First-principles data

aqueous conversion of [RuF5(H2O)]²⁻ (octahedral, doublet) to [RuF5]²⁻ (square pyramidal, quartet), balanced with H2O(l)
functional: ωB97M-V/SMD//B3LYP-D4 with no outer waters
remark: not checked against measurements
ΔG°(25 °C): 51.9 kJ mol⁻¹

amorphous oxide with a metal composition of In:Ga:Zn = 3:1:2, O atom (bonded to 1 In and 2 Ga; 2.79 Å from the defect) at an O vacancy holding one H (charge +1; as H on metal; the missing O was bonded to 2 In, 1 Ga and 1 Zn; nearest metals In at 2.0 Å, In at 2.2 Å, Ga at 2.3 Å, Zn at 2.9 Å and Ga at 3.3 Å)
functional: r²SCAN
remark: such values missed their lab check; a learned potential made the glass
¹⁷O NMR quadrupolar coupling parameter C_Q: 5.32 MHz
electric-field-gradient (EFG) asymmetry η: 0.55

wurtzite ZnO with Li on 16.7% of the cation sites and In on 16.7% of the cation sites, stress-free, one quasi-random Zn32Li8In8O48 cell, single domain
functional: GGA-PBEsol
remark: the same calculation in r2SCAN+rVV10 missed its lab check; the gap is narrow, which makes responses unsure
piezoelectric modulus d33: 35.3 pm/V
piezoelectric modulus d31: -14.9 pm/V
piezoelectric modulus d15: -16.0 pm/V
d33,f (clamped film, along c): 15.50 pm/V

Mo(110), with half a layer of O in threefold hollows (2×1), C atom (in CO; bonded to O, and to 3 Mo of the surface) of reacted tricarbonyl(2,3-dimethylbutadiene)ruthenium (split into C8H10O2Ru (on Mo and O) and CO (on Mo)), coverage 0.89 per nm²
functional: r²SCAN on r²SCAN+rVV10 geometries
remark: other products may be lower
Bader charge on C in the ground state: 0.62 e
Bader charge of C with the core hole (hole charge included): -0.06 e
ΔN_Bader of the adsorbate (core-hole state minus ground state, overestimates charge transfer): 1.10